When a C atom (bonded to 3 H and C; one of 6 alike) of intact adsorbed Al(OiPr)3 on hydroxylated α-Al2O3(0001), with 15.3 bridging OH per nm² (coverage 0.73 per nm²) is calculated with r2SCAN ΔSCF on r2SCAN+rVV10 geometries (remark: not checked against measurements), the core-level C 1s binding-energy shift (relative to C bonded to 3 H and C in gaseous Al(OiPr)3) is -1.05 eV, the initial-state part of the C 1s shift (relative to C bonded to 3 H and C in gaseous Al(OiPr)3) is -0.30 eV and the final-state (screening) part of the C 1s shift (relative to C bonded to 3 H and C in gaseous Al(OiPr)3) is -0.75 eV.